Computed values

r2SCAN run on orthorhombic MgSnN₂(1 0 0), 11.8 Å thick layer finished: surface formation energy = 1.78 J/m^2
r²SCAN+SOC run on BiGaSe3 (space group P21/m), (110) surface, 13.9 Å film (remark: doubtful: it includes the strain energy of another functional's geometry) finished: surface formation energy = 0.20 J/m^2
r2SCAN run on ordered Sn₀.₈Ge₀.₂Te(112̄0) (space group R3̄m, No. 166), 4.4 Å thick layer (remark: doubtful: it includes the strain energy of another functional's geometry) finished: surface formation energy = 0.18 J/m^2
HSE06 run on Ba₂SrCl₆(1 0 0) (space group Immm, No. 71), 10.1 Å thick layer finished: surface formation energy = 0.25 J/m^2